| Crystal | Symmetry | Case | Functional | Remark | Lowest q = 0 optical phonon frequency ν_opt (minus sign if imaginary) [cm⁻¹] |
|---|---|---|---|---|---|
| tetragonal Ag2Al2La | I4/mmm | (110) plane strained biaxially by -1.5% | PET-MAD-S 1.6 (machine-learned potential) | doubtful: it relaxed to a cell whose proportions differ from the given one's by over 8% | 76.48 |
| Mn2FeSn | F-43m | - | HSE06 | - | 121.2 |